DFT results

## cubic Laves phase TiCo2
LDA results
density of states within about 0.4 eV of the Fermi level: 1.411 states/eV per atom

## tetragonal Co3CuAl2(110) (space group P4mm, No. 99), slab thickness = 5.9 Å
r2SCAN results
net magnetic moment: 0.8 μB/atom

## triclinic CaCuW2O8 (space group P-1, No. 2), neutral copper antisite on the tungsten site (Cu_W), 36-atom host supercell
r2SCAN+D3(BJ)-ATM results
net spin moment of the cell: 2 μB
largest spin moment on one atom: 0.801 μB

## orthorhombic Fe13In2Ga (space group Amm2, No. 38)
r2SCAN results
density: 8.178 g/cm³
mean distance to the nearest neighbour: 2.496 Å
lattice constant a: 8.334 Å
lattice constant b: 5.841 Å
lattice constant c: 8.555 Å
mean distance from Ga to its 14 nearest neighbours: 2.759 Å

## monoclinic Pb2Ti3O8 (space group C2/m, No. 12)
PBEsol results
volume: 14 Å³/atom

## Pd8Cu2In (space group C2/m), (100) surface, 13.2 Å film
r2SCAN results
work function: 4.8 eV

## orthorhombic ZnIn11As10Sb2 (space group Fmm2, No. 42)
LDA results
calculated gap between filled and empty levels: 0.000 eV

## tetragonal Fr2TaOCl5(100) (space group I4mm, No. 107), slab thickness = 10.6 Å
PBEsol results
ionization energy: 6.7 eV

## cubic TiNbCo6 (space group Fm-3m, No. 225), substitutional hafnium impurity at the titanium site (Hf_Ti), 1/4 substitution
MACE-MPA-0 (machine-learned potential) results
substitution energy: 0.1 eV

## orthorhombic MoSSe (space group Pmma, No. 51), sheet, number of layers: 1
HLE17 results
electron affinity: 5.5 eV

## YbRu2Si2 (space group I4/mmm)
PBEsol results
density of states within about 0.2 eV of the Fermi level: 2.642 states/eV per atom

## tetragonal V2MoPd(110) (space group P4/mmm, No. 123), slab thickness = 6.5 Å
vdW-DF3-opt2 results
density of states within about 0.2 eV of the Fermi level: 1.053 states/eV per atom

## tetragonal Ca5Pd4Ag(101) (space group P4/mmm, No. 123), slab thickness = 6.9 Å
HISS results
remark: doubtful
density of states within about 0.2 eV of the Fermi level: 0.425 states/eV per atom

## tetragonal Fr2VOF5(100) (space group I4mm, No. 107), slab thickness = 9.5 Å
PBEsol results
remark: doubtful: the cell isn't fully relaxed
surface energy: 0.1 J/m2

## hexagonal SrHgSn (space group P6_3mc, No. 186)
r2SCAN results
volume: 29 Å³/atom

## ScZnSn (space group Pnma), neutral Zn-on-Sn antisite, 24-atom cell
r2SCAN results
density of states within about 0.4 eV of the Fermi level: 0.507 states/eV per atom

## orthorhombic Nb4Cr4Sn (space group Imm2, No. 44)
r2SCAN results
remark: doubtful: the reference from which the result counts may be unsound
formation energy: 0.2 eV/atom

## orthorhombic PbHgZn2Te4 (space group Pmm2, No. 25), neutral tellurium vacancy defect (Vac_Te) (next to 2 Hg and 2 Zn), pure-element reservoirs, 32-atom supercell
vdW-DF3-opt2 results
remark: doubtful: it includes the strain energy of another functional's geometry
formation energy: 1.7 eV

## tetragonal Mg4RhNi(110) (space group P4/mmm, No. 123), slab thickness = 8.8 Å
PBEsol results
surface energy: 1.3 J/m2

## orthorhombic CaAuZn2 (space group Cmcm, No. 63)
HSE06 results
calculated band gap: 0.0 eV

## hexagonal Y6NiSi2 (space group P-62m, No. 189)
LAK results
density of states within about 0.4 eV of the Fermi level: 1.141 states/eV per atom

## trigonal RbCdCrCl6 (space group P312, No. 149), substitutional manganese impurity at the chromium site (Mn_Cr), 1/6 substitution
r2SCAN+rVV10 results
net spin moment of the cell: 19 μB
largest spin moment on one atom: 3.759 μB

## monoclinic ThTl2Au2Te4 (space group C2/m, No. 12), substitutional cadmium impurity at the thallium site (Cd_Tl), 1/8 substitution
PBEsol results
remark: doubtful: a label or description may not fit the structure that was computed
mean distance from the doped site to its 9 nearest neighbours: 3.260 Å

## monoclinic Rb2ZnAsH(010) (space group P2_1/m, No. 11), slab thickness = 8.4 Å
PBEsol results
surface energy: 0.4 J/m2